- GeSiSn$_{2}$(1 1 0) slab (space group I$\bar{4}$2d), 8.6 Å film, hydrogen-capped: GGA-PBEsol electron affinity 3.61 eV
- manganese disulfide (space group P$\bar{3}$m1), two-dimensional structure, 2 layers: HSE (remark: doubtful) electron affinity 5.61 eV
- ScGaN2 (space group Cm), (010) surface, 5.1 Å film: HSE electron affinity 2.40 eV
- AlBP2 (space group Pmn21), (100) surface, 15.5 Å film: HISS electron affinity 3.55 eV
- Ga$_{2}$O$_{6}$Sr$_{3}$(1 0 1) slab (space group I4/mmm), 7.6 Å film: MS1 electron affinity 3.05 eV
- CaPS3 (space group R-3), sheet, 4 layers: HSE06+D3 electron affinity 3.58 eV
- karelianite (vanadium sesquioxide), (10$\bar{1}$1) face, 7.9 Å film: HSE (remark: doubtful) electron affinity 3.67 eV
- CdHg3S2Te2 (space group R3m), (11-20) surface, 6.6 Å film: GGA-PBEsol electron affinity 4.37 eV